DFT results

When a freestanding sheet of HfZrN$_2$Cl$_2$ in R3m, rhombohedral (1-layer-thick film) is calculated with optB88-vdW, the ionization energy is 7.0 eV.
We ran DFT-PBE on a (010)-oriented In$_4$GaPAs$_4$ surface in Imm2, orthorhombic (4.2 Å slab) and found that its ionization energy is 4.9 eV.
When a (0001)-oriented yttrium oxide surface in R$\bar{3}$c, rhombohedral (5.0 Å slab) is calculated with DFT-PBEsol, the ionization energy is 3.4 eV.
We ran r²SCAN+D3(BJ)-ATM on the (11-20) surface of CsCd4P3 in R-3m (10.9 Å film) and found that its ionization energy is 4.1 eV.
When a (11$\bar{2}$0)-oriented Al$_2$PAs surface in P3m1, trigonal (11.9 Å slab) is calculated with HSEsol, the ionization energy is 6.0 eV.
We ran DFT-PBEsol on the (11-20) surface of InGaP2 in P3m1 (6.1 Å film) and found that its ionization energy is 5.6 eV.
We ran DFT (LDA) on a sheet of CrSBr in Pmmn (2 layers) and found that its ionization energy is 5.8 eV.
We ran DFT (LDA) on a sheet of ZrPtS2Se2 in Pm (4 layers) (remark: doubtful) and found that its ionization energy is 5.4 eV.
When a sheet of ZnTiO2Cl2 in Pmm2 (3 layers) is calculated with PBE+D3(BJ) (remark: doubtful), the ionization energy is 6.6 eV.
We ran DFT (r2SCAN) on a neutral Sb-on-Y antisite in a sheet of GeYSbTe4 (28-atom cell) (remark: doubtful) and found that its ionization energy is 3.9 eV.
When a freestanding sheet of Sb$_4$Se$_3$Te$_3$ is calculated with TPSS (remark: doubtful), the ionization energy is 5.2 eV.
When a (100)-oriented NaGeNO surface in Pca2$_1$, orthorhombic (11.2 Å slab) is calculated with DFT-PBEsol, the ionization energy is 5.6 eV.
When a freestanding sheet of Sn$_3$S$_5$Se in Cm, monoclinic (2-layer slab) is calculated with PBEsol+D3(BJ) (remark: doubtful), the ionization energy is 6.1 eV.
We ran DFT-PBE on a (10$\bar{1}$0)-oriented wurtzite magnesium telluride surface in P6$_3$mc, hexagonal (16.0 Å slab) and found that its ionization energy is 5.8 eV.
When the (001) surface of Ag2CO3 in P21/m (15.0 Å film) is calculated with DFT-PBE, the ionization energy is 6.1 eV.
We ran hybrid DFT (HSE06) on a (100)-oriented Mg$_6$SiSnGe surface in Imm2, orthorhombic (6.9 Å slab) (remark: doubtful: the step to a band edge, which was taken from another method's bands, may not hold here) and found that its ionization energy is 4.3 eV.
When a (101)-oriented NaInTe$_2$ surface in I4/mcm, tetragonal (8.1 Å slab) is calculated with DFT-PBEsol, the ionization energy is 5.0 eV.
We ran hybrid DFT (HSE06) on a freestanding sheet of CdI2-type tin diselenide (1-layer-thick film) and found that its ionization energy is 6.5 eV.
We ran DFT-PBE on a (110)-oriented zinc-blende aluminum phosphide surface (7.8 Å slab) and found that its ionization energy is 5.8 eV.
When a sheet of BN in Fmm2 (4 layers) is calculated with HSE06@PBE, the ionization energy is 6.5 eV.
We ran DFT-PBE on a (010)-oriented lithium cuprate surface in Immm, orthorhombic (5.6 Å slab) and found that its ionization energy is 3.6 eV.
We ran HSE06@PBE on a (001)-oriented rock-salt sodium fluoride surface (6.8 Å slab) and found that its ionization energy is 8.6 eV.
When the (010) surface of MgSc2GeO6 in P21/c (8.0 Å film) is calculated with DFT-PBEsol, the ionization energy is 6.3 eV.
When the (11-20) surface of ferroelectric LiTaO3 in R3c (7.7 Å film) is calculated with DFT (r2SCAN), the ionization energy is 7.3 eV.
When a (11$\bar{2}$0)-oriented Pb$_3$SSe$_2$ surface in P$\bar{3}$m1, trigonal (8.7 Å slab) is calculated with DFT-PBEsol, the ionization energy is 4.7 eV.
When a (11$\bar{2}$0)-oriented BaCaF$_4$ surface in R$\bar{3}$m, rhombohedral (6.2 Å slab) is calculated with PBE0@PBE, the ionization energy is 8.4 eV.
We ran DFT-PBE on a (110)-oriented CsKSnCl$_6$ surface in F$\bar{4}$3m, cubic (14.9 Å slab) and found that its ionization energy is 7.2 eV.
We ran PBE+D3 on a (11$\bar{2}$0)-oriented Hg$_2$STe surface in R3m, rhombohedral (6.5 Å slab) and found that its ionization energy is 5.1 eV.
When a freestanding sheet of 4H-tin disulfide in P6$_3$mc, hexagonal (3-layer slab) is calculated with PBE+D3(BJ), the ionization energy is 6.7 eV. In experiments on SnS2 (P-3m1), the ionisation energy is 6.54 eV.
When a freestanding sheet of GeCr$_2$SiSe$_6$ in R3, rhombohedral (2-layer slab) is calculated with rVV10, the ionization energy is 5.7 eV.
When a (11$\bar{2}$0)-oriented Ga$_3$AlP$_3$As surface in R3m, rhombohedral (3.9 Å slab) is calculated with SCAN, the ionization energy is 5.8 eV.
We ran DFT-PBE on a (10$\bar{1}$0)-oriented hexagonal gallium phosphide surface (13.2 Å slab) and found that its ionization energy is 5.2 eV. Experiment gives GaP (F-43m) an ionisation energy of 5.83 eV (photothreshold).